Computed values

With DFT (PBEsol), we obtain for the band of the bend of OH bonded to Si (mixed with the Si-O stretch of OH bonded to Si; motion of the slab's own bonds; one mode per cell) at the reacting site after the step O-HfCl3* + H → O-HfCl2* + HCl (earlier: HfCl4 binds at O-H and loses Cl as HCl) on (101) surface of α-cristobalite SiO₂ with 4.9 Q³ silanols/nm² (slab model with a cell area of 1.6 nm²) (remark: such values missed their lab check in r2SCAN+rVV10; the product may have lower forms) a band position (harmonic approximation) of 901 cm⁻¹.